Computed values

1. P at the Σ3(111)[1-10] coherent twin boundary in fcc Ir, 1.3 solute atoms per nm²: DFT (r2SCAN) (remark: this method missed its lab check) most negative segregation energy among the sites, from the most stable site in bulk Ir (negative = attractive) -0.18 eV